Calculated properties

compound & space group & case & theory & result \\
\hline
In4PAsSb2 & Amm2 & at 1 GPa & MACE-MPA-0 (machine-learned potential) & average volume per atom 31.4 Å³ per atom \\
AlCu$_{2}$Ta & #194 & - & EAM (force field) & bulk modulus K 94 GPa \\